compound	case	theory	remark	result
HfO2 in non-crystalline form	reaction Hf-O + CH3OH → Hf-OCH3 + H-O of one molecule with one Hf-O bond, at one 2.17 Å bond picked as typical, with the attacked Hf bonded to 7 O, and the leaving O to 4 Hf at angles of 101°, 106° and 130° to the bond, at the transition state	r2SCAN+rVV10	a learned potential made the glass; the attacked bond doesn't fully break; a higher saddle may lie on the way	Bader charge on Hf at the site of attack 2.64 e; Bader charge on the leaving O atom -1.32 e; partial charge (Bader) on the molecule's O -1.20 e; Bader charge on the transferred H atom 0.60 e
HfSiO4 in non-crystalline form	reaction Hf-O + H2 → Hf-H + H-O of one molecule with one Hf-O bond, at one 1.94 Å bond picked for a low transition state and for a low product, with the attacked Hf bonded to 7 O, and the leaving O to 2 Hf at an angle of 122° to the bond, with the molecule beside it, before it reacts	r2SCAN+rVV10	a learned potential made the glass; other bonds change too	Bader charge on Hf at the site of attack 2.64 e; Bader charge on the leaving O atom -1.22 e; q_Bader(attacking H of the molecule) -0.03 e; Bader charge on the transferred H atom 0.04 e
Hf2Si2O5N2 in non-crystalline form	reaction Hf-O + H2O → Hf-OH + H-O of one molecule with one Hf-O bond, at one 1.89 Å bond picked as typical, with the attacked Hf bonded to 3 O and 2 N, and the leaving O to 1 Si and 1 Hf at an angle of 157° to the bond, before the molecule comes	r2SCAN+rVV10	a learned potential made the glass	Bader charge on Hf at the site of attack 2.54 e; Bader charge on the leaving O atom -1.45 e